Computed values

Calculations on Al on Hf's site next to Y on Zr's site in HfZrO4 (Pc) (polar orthorhombic phase, Hf and Zr in alternate (001) planes, charge -1, spin 1/2, about C1 symmetry, nucleus: Y with 7 O at 2.13 to 2.45 Å, part of the defect, 2.45 Å from the atom with the most spin) with DFT-HSE06 (remark: this charge is never the stable one; the isotropic part lacks core polarization) yield a ⁸⁹Y hyperfine A-tensor eigenvalue of smallest magnitude of 0.11 MHz, an intermediate-magnitude principal value of the ⁸⁹Y hyperfine tensor of 1.55 MHz and a ⁸⁹Y principal hyperfine coupling constant (largest in magnitude) of 1.65 MHz.
With DFT-HSE06, we obtain for the H_i–Y_Hf pair in hafnon (hafnium silicate) (charge -1, spin 1/2, about C1 symmetry, nucleus: Y with 8 O at 2.22 to 2.41 Å and 1 H at 2.71 Å, part of the defect, 2.71 Å from the atom with the most spin) (remark: this charge is never the stable one; the isotropic part lacks core polarization) a ⁸⁹Y hyperfine A-tensor eigenvalue of smallest magnitude of 2.52 MHz, an intermediate-magnitude principal value of the ⁸⁹Y hyperfine tensor of 2.57 MHz and a ⁸⁹Y principal hyperfine coupling constant (largest in magnitude) of 2.63 MHz.